A Co-for-Hf substitution (CoHf) in HfZrO<sub>4</sub> (Pc, no. 7) (polar orthorhombic phase, Hf and Zr in alternate (001) planes, charge 0, spin 5/2, about C1 symmetry, nucleus: Co with 6 O at 1.96 to 2.09 Å, part of the defect and with the most spin) was studied in HSE06 (remark: not checked against measurements; a lower, rearranged state exists), where its quadrupole coupling eQVzz/h of ⁵⁹Co equals 199 MHz and its field-gradient asymmetry η equals 0.27.
Within G0W0@r2SCAN + r2SCAN relaxation energies, a Cu-for-Zr substitution (CuZr) in tetragonal ZrSiO<sub>4</sub> (I4<sub>1</sub>/amd, no. 141) (remark: less sure for a partly filled d or f shell; an unsure finite-size correction; the host's gap may be too narrow; a doubtful quasiparticle; not converged with the cell's size; not checked against measurements) is found to have a transition level above valence band (-2/-3) of 6.75 eV.
Within LAK on r2SCAN geometries, an In atom (with a share of the trapped electrons; neighbours O at 2.12, 2.13, 2.16 and 2.47 Å; nearest metal In at 3.07 Å; 1.64 Å from the defect) at an O vacancy (charge 0; the missing O was bonded to 3 In; nearest metals In at 1.6 Å, In at 2.0 Å, In at 2.1 Å, Zn at 3.6 Å and Zn at 3.6 Å) in amorphous ternary oxide containing indium and zinc in a mole ratio of 2 to 1 (remark: such values missed their lab check, which had only other elements; a learned potential made the glass; the sign means little, as η is near 1) is found to have a quadrupole coupling C_Q of ¹¹⁵In of -110 MHz and a field-gradient asymmetry η of 0.89.
Within ωB97M-V//ωB97X-D3(BJ), the gas-phase ligand exchange MoO2F2 + SiH(CH3)3 → MoH(O)2F + SiF(CH3)3 (remark: not checked against measurements) is found to have a reaction enthalpy at 298 K of -34.6 kJ/mol, a Gibbs energy of reaction at 100 °C and 1 bar of -37.5 kJ/mol, a Gibbs energy of reaction at 200 °C and 1 bar of -38.3 kJ/mol, a Gibbs energy of reaction at 300 °C and 1 bar of -39.1 kJ/mol and a Gibbs energy of reaction at 400 °C and 1 bar of -39.9 kJ/mol.
Within PBEsol, the band of the antisymmetric deformation of CH3 bonded to Si (6 modes per cell) at the reacting site after the step O-H* + SiMe3(NMe2) → O-SiMe3* + HNMe2 on α-quartz SiO<sub>2</sub>(0001), geminal silanol density 9.7 nm⁻² (1.4 nm² cell) (remark: not checked against measurements; the product may have lower forms) is found to have an infrared intensity (per cell, field normal to the surface) of 8.9 km/mol.
Within r2SCAN+rVV10, a surface N atom (bonded to 3 H and Al; donating an H bond to N, donating an H bond to O; 0.1 Å above the adsorbate-free surface's top heavy atom) beside reacted acetylacetone (enol) (split into C5H7O2 (with no bond to the surface) and H (on N)) on AlN(10-10) with 1 ML of NH<sub>2</sub> on Al and 1 ML of H on N (1 ML = one per top-layer atom of that element) (coverage 1.08 per nm²) (remark: other products may be lower) is found to have a shortest bond length N-H of 1.02 Å, a longest bond length N-H of 1.04 Å, a bond length N-Al of 1.92 Å, a hydrogen-bond length from H to its acceptor (donated to N) of 1.94 Å and a hydrogen-bond length from H to its acceptor (donated to O) of 1.82 Å.
Within transition-state theory on PBEsol with r2SCAN+rVV10's prefactor, a Cr adatom on Au(111) (remark: the same calculation in r2SCAN+rVV10 missed its lab check on barriers; only a scale, as the barrier is under 3 kT) is found to have a rate per path of hopping in the easiest direction (25 °C) of 1.1e+11 s⁻¹, a rate per path of hopping in the easiest direction (100 °C) of 2e+11 s⁻¹, a rate per path of hopping in the easiest direction (250 °C) of 4e+11 s⁻¹ and a rate per path of hopping in the easiest direction (400 °C) of 5.8e+11 s⁻¹.
Os hopping between interstitial positions in cubic TaC (Fm-3m, no. 225) was studied in r2SCAN, where its Bader charge of Os (in the lowest state) equals 0.00 e, its magnetic moment of Os (in the lowest state) equals 0 μB, its relaxation volume (in the lowest state) equals 26.6 Å³, its shortest Os-C distance (in the lowest state) equals 1.98 Å and its shortest Os-Ta distance (in the lowest state) equals 2.24 Å.
Within DD-r2SCAN, a C substitutional complexed with a Co interstitial (C<sub>Si</sub>–Co<sub>i</sub>) in diamond cubic Si (in its lowest form at each charge) (remark: the pair may not be bound) is found to have a transition level above valence band (+1/0) of 0.35 eV, a pressure coefficient of the transition level's height above the valence band (+1/0) of -26 meV/GPa and a pressure coefficient of the transition level's depth below the conduction band (+1/0) of 9 meV/GPa.
A Ga-for-Zr substitution complexed with a La-for-Zr substitution (GaZr–LaZr) in m-ZrO<sub>2</sub> (charge -1, spin 1/2, about C1 symmetry, nucleus: Ga with 5 O at 1.91 to 2.05 Å, part of the defect, 2.89 Å from the atom with the most spin) was studied in HSE06 (remark: this charge is never the stable one), where its quadrupole coupling eQVzz/h of ⁶⁹Ga equals -11.7 MHz, its field-gradient asymmetry η equals 0.49, its net spin on the atom (in its Voronoi cell) equals -0.005 electrons, its net s spin on the atom (in its PAW sphere) equals -0.002 electrons and its net p spin on the atom (in its PAW sphere) equals -0.004 electrons.
the reaction HCHO* → HCO* + H* on Ir(111) precovered with 2.9 CH2CHCH2 per nm² (1.03 nm² cell) was studied in rev-vdW-DF2 (remark: the saddle is mainly another motion than the bond's breaking), where its C-H distance in the transition state (breaking bond) equals 1.17 Å, its magnitude of the transition state's imaginary frequency (rigid slab) equals 140 cm-1, its net Bader charge on the adsorbate in the transition state equals -0.50 e and its zero-point correction to the forward barrier equals -0.06 eV.
The 72 In atoms in amorphous In<sub>2</sub>O<sub>3</sub> (defect-free, quenched sample 5) was studied in r2SCAN (remark: such values missed their lab check, which had only other elements; a learned potential made the glass), where its mean size of the quadrupole coupling C_Q of ¹¹⁵In (over all) equals 194 MHz, its mean size of the quadrupole coupling C_Q of ¹¹⁵In (over the 24 bonded to 5 O) equals 204 MHz and its mean size of the quadrupole coupling C_Q of ¹¹⁵In (over the 46 bonded to 6 O) equals 186 MHz.
Within r2SCAN, vacancy-mediated migration of Na in cubic Mo<sub>3</sub>Si (Pm-3n, no. 223) (on Mo's site, paired with a vacancy of Mo) is found to have a Bader charge of Na (at the transition state) of 0.73 e, a magnetic moment of Na (at the transition state) of 0 μB, a relaxation volume (at the transition state) of 1.1 Å³, a shortest Na-Mo distance (at the transition state) of 2.54 Å and a shortest Na-Si distance (at the transition state) of 2.69 Å.
Within r2SCAN on HSE06 geometries, a Ti-for-Hf substitution complexed with an Y-for-Hf substitution (TiHf–YHf) in ferroelectric orthorhombic HfO<sub>2</sub> (charge 0, spin 1/2, about C1 symmetry, nucleus: O with 1 Ti at 1.88 Å, 1 Hf at 2.22 Å and 1 Y at 2.55 Å, 2.25 Å from the atom with the most spin) (remark: a lower, rearranged state exists; the electron may be partly the host's own) is found to have a quadrupole coupling eQVzz/h of ¹⁷O of -5.25 MHz and a net spin on the atom (in its Voronoi cell) of 0.370 electrons.
Within LAK on r2SCAN geometries, a Ga atom (bonded to 4 O; 2.57 Å from the defect) at an O vacancy (charge +2; the missing O was bonded to 2 Ga and 1 Zn; nearest metals Ga at 1.7 Å, Ga at 2.0 Å, Zn at 2.3 Å, Ga at 2.6 Å and Ga at 2.7 Å) in amorphous ternary oxide containing gallium and zinc in a mole ratio of 1 to 1 (remark: such values missed their lab check; a learned potential made the glass; the sign means little, as η is near 1) is found to have a quadrupole coupling C_Q of ⁷¹Ga of 27.7 MHz.
A random distribution of Co on the Al sublattice of cubic CoAl (Pm-3m, no. 221) (2.8 per 100 lattice sites, or 6% of the Al sites, begun with parallel moments, atoms at rest, averaged over directions, two spin channels in parallel) was studied in r2SCAN + Kubo-Greenwood on PBEsol geometries (remark: spin mixing could raise it; this functional tends to overestimate metals' moments), where its residual resistivity equals 79.7 μΩ cm and its residual resistivity per defect concentration equals 28 μΩ cm per % of sites.
Within PBEsol + non-self-consistent spin-orbit coupling on rescaled r2SCAN geometries, a free-standing 2.91 nm thick (110) film of OsSi (Pm-3m) (14 atomic layers, 300 K, current along [1-10]) (remark: not checked against measurements) is found to have a ballistic conductance per width (Fermi level shifted by -0.2 eV) of 15.9 G₀/nm, a ballistic conductance per width (Fermi level shifted by -0.1 eV) of 13.3 G₀/nm, a ballistic conductance per width (Fermi level shifted by +0.1 eV) of 10.3 G₀/nm and a ballistic conductance per width (Fermi level shifted by +0.2 eV) of 10.7 G₀/nm.
A Ga atom (bonded to 4 O; 3.15 Å from the defect) at an O vacancy holding one H (charge +1; as H on metal; the missing O was bonded to 3 Ga; nearest metals Ga at 1.6 Å, Ga at 1.9 Å, Ga at 2.3 Å, Ga at 3.2 Å and Ga at 3.6 Å) in amorphous ternary oxide containing gallium and zinc in a mole ratio of 5 to 1 was studied in LAK on r2SCAN geometries (remark: such values missed their lab check; a learned potential made the glass; includes a lasting rearrangement of the glass), where its quadrupole coupling C_Q of ⁷¹Ga equals -14.4 MHz.
An O atom (neighbours Zn at 1.92 Å (which has 4 O), Zn at 2.06 Å (4 O), In at 2.13 Å (5 O), In at 2.37 Å (6 O); 2.03 Å from the defect) at an O vacancy (charge +2; the missing O was bonded to 1 In and 3 Zn; nearest metals Zn at 2.2 Å, In at 2.2 Å, Zn at 2.3 Å, Zn at 2.3 Å and In at 2.8 Å) in amorphous In-Ga-Zn oxide (In:Ga:Zn = 5:1:3) (1 eV broadening, energy scale calibrated to ZnO's measured peak) was studied in LAK with a full core hole on r2SCAN geometries (remark: not checked against measurements; a learned potential made the glass), where its peak cross-section of the O K-edge absorption (1st of 4 peaks) equals 1.10 Mb, its peak cross-section of the O K-edge absorption (2nd of 4 peaks) equals 0.88 Mb, its peak cross-section of the O K-edge absorption (3rd of 4 peaks) equals 0.50 Mb and its peak cross-section of the O K-edge absorption (4th of 4 peaks) equals 0.34 Mb.
A C atom (in C5MoO5; bonded to O and Mo, and to Pd of the surface; one of 3 alike) of reacted Mo(CO)6 (split into C5MoO5 (on Pd) and CO (on Pd)) on clean Pd(111) (coverage 0.95 per nm²) was studied in RPBE ΔSCF on r2SCAN+rVV10 geometries (remark: not checked against measurements; other products may be lower), where its core-level C 1s binding-energy shift (relative to C bonded to O and Mo in gaseous hexacarbonylmolybdenum, after adding the adsorbate-free surface's work function) equals -2.74 eV.
Within HSE06, a twofold-coordinated N with a dangling bond (bonded to two Si) near the Si<sub>3</sub>N<sub>4</sub>/Si(001) interface (3.3 Å into the amorphous Si3N4 from interface 2) (remark: one site in one model; one charge is only metastable; this method missed its lab check) is found to have a transition level above valence band of Si (0/-1) of -0.31 eV.
Ce-doped InGaZnO<sub>4</sub> (R3m, 11.1% of In sites substituted, 1.4×10²¹ cm⁻³) (crystal with Ga and Zn in separate layers, periodic array of neutral dopants, at the undoped r2SCAN lattice, no spin-orbit coupling) was studied in TASK on r2SCAN geometries (remark: not checked against measurements; dopant states pin the Fermi level, so the carrier count is an estimate), where its Fermi level above the conduction band edge equals 0.631 eV.
Within DD-r2SCAN, a Ge-for-Y substitution complexed with an Y vacancy (GeY–VY) in C-type Y<sub>2</sub>O<sub>3</sub> (in its lowest form at each charge) (remark: not checked against measurements) is found to have a relaxation volume (charge -2, Fermi level at the valence band top) of 4.3 Å³, a relaxation volume (charge -2, Fermi level at the conduction band bottom) of -5.1 Å³, a slope of the formation energy with tensile biaxial strain in the (001) plane (charge -2, Fermi level at the valence band top, minimum over orientations) of -123 meV/%, a slope of the formation energy with tensile biaxial strain in the (001) plane (charge -2, Fermi level at the valence band top, maximum over orientations) of 17 meV/%, a slope of the formation energy with tensile strain under uniaxial stress along [110] (charge -2, Fermi level at the valence band top, minimum over orientations) of -145 meV/% and a slope of the formation energy with tensile strain under uniaxial stress along [110] (charge -2, Fermi level at the valence band top, maximum over orientations) of 103 meV/%.
a short-circuited W(110)/wurtzite Al<sub>0.67</sub>Sc<sub>0.33</sub>N(0001)/W(110) capacitor (8 cation planes thick, ordered alloy with zigzag chains of the rarer cation, bcc W strained to fit the film, abrupt single-domain model, with 1/3 N added for each outermost cation at its top interface, at the bottom electrode) was studied in r2SCAN+rVV10 (remark: this method missed its lab check; includes any change in the interface's bonding), where its change in the electron barrier on polarization switching (pointing away from the electrode minus toward it) equals -0.53 eV and its effective screening length equals -0.021 Å.
An O atom (bonded to 3 Ga; 3.19 Å from the defect) at an O vacancy holding one H (charge -1; as H on metal; the missing O was bonded to 3 Ga; nearest metals Ga at 1.6 Å, Ga at 1.7 Å, Ga at 2.2 Å, Zn at 3.3 Å and Ga at 3.5 Å) in amorphous Ga-Zn oxide (Ga:Zn = 2:1) was studied in r2SCAN (remark: not checked against measurements; a learned potential made the glass; metals trap two of the electrons; without the cell's charged background, about 0.2 eV higher per unit of positive charge; with the core hole its sign may differ), where its initial-state O 1s binding-energy shift (relative to its element's mean in the defect-free film) equals 0.26 eV and its initial-state O 1s binding-energy shift (relative to the same atom without the defect) equals -0.48 eV.
Within PBEsol, the polar Pca2₁ phase of HfO<sub>2</sub> with 6.25 cat.% La and compensating vacancies on 1.56% of O sites (clamped to the polar phase's (001) plane at 0% biaxial strain, in its own lowest orientation, one quasi-random Hf30La2O63 cell) (remark: not checked against measurements) is found to have a shortest edge of the pseudocubic cell of 5.044 Å, a middle edge of the pseudocubic cell of 5.088 Å and a longest edge of the pseudocubic cell of 5.259 Å.
a free-standing (-111) slab of monoclinic (P21/c) ZrO<sub>2</sub> with 6 cation layers (with 2 H2O taken up on each face, doped with 2 Gd for Zr and 1 O vacancy per 44 Å² cell, dopants in the second cation layer) was studied in one-shot HSE06 on r2SCAN+rVV10 orbitals and geometries (remark: not checked against measurements), where its solution energy (taking up bixbyite Gd2O3 and giving off monoclinic ZrO2) equals 0.424 eV per Gd.
A Cd-for-Ti substitution (CdTi) in tetragonal BaTiO<sub>3</sub> was studied in DD-RSH-CAM (remark: the perfect host is probably unstable at 0 K; set by a bond between the host's own atoms, which hardly bind the guest), where its transition level above valence band (0/-2) equals 1.11 eV and its transition level below conduction band (0/-2) equals 3.20 eV.
I hopping between interstitial positions in tetragonal IrO<sub>2</sub> (P4<sub>2</sub>/mnm, no. 136) (at the highest saddle for diffusion in three dimensions, I next to 5 O and 2 Ir) was studied in r2SCAN, where its Bader charge of I equals 1.33 e and its Bader volume of I equals 15.5 Å³.
Within r2SCAN ΔSCF on r2SCAN+rVV10 geometries, an O atom (bonded to C, and to Cu of the surface; accepting an H bond from O) of intact adsorbed acetylacetone (enol) on bare, unpassivated (111) Cu<sub>2</sub>O (coverage 0.81 per nm²) (remark: its lab check passed, but had no case like this; another termination may be more stable; the surface is metastable, as it has a lower form; includes a rearrangement of the slab) is found to have an initial-state part of the O 1s shift (relative to the substrate's own line) of 0.51 eV.
A B substitutional complexed with a Mg substitutional (BC–MgC) in diamond (C) (charge 0, spin 1/2, about Cs symmetry, nucleus: C with 4 C at 1.53 to 1.55 Å, 2.34 Å from the atom with the most spin, mean of 2 alike) was studied in r2SCAN on HSE06 geometries (remark: in a test radical the isotropic part was over 25% off the all-electron value), where its isotropic ¹³C hyperfine coupling a equals 29.4 MHz and its axial ¹³C hyperfine coupling b (A∥ = a + 2b) equals 5.32 MHz.
Within HSE06-D3(BJ)//r2SCAN+rVV10, the etch step (*N)2(*NH)SiF + HF(g) + NH3(g) → (*N)2SiF2 + *NH2 + NH3(g) (HF breaking the Si-N back bond (to *NH), with NH3 as the proton's relay) on a-Si<sub>3</sub>N<sub>4</sub> (NH<sub>2</sub> areal density = 4.3 nm⁻², NH areal density = 4.3 nm⁻²) (at the Si that starts bonded to F at 1.61, N at 1.70, N at 1.78 and N at 1.82 Å, whose 1.70 Å bond breaks, 1.16 nm² cell) (remark: r2SCAN+rVV10 missed its lab check on barriers; a barrierless path may exist; a higher saddle may lie on the way; its edge-sharing tetrahedra may be unusually reactive; one patch of a glass that a learned potential made; one site of one small amorphous model; other bonds change too; the saddle covers only a later part of the step; the saddle may be that of another motion; the surface is metastable, as it has a lower form) is found to have an activation barrier (from the start of the path) of 4.15 eV, a transition-state energy (relative to the separated reactants) of 1.18 eV and an overall barrier (largest rise from any state to a later one, desorption included) of 4.27 eV.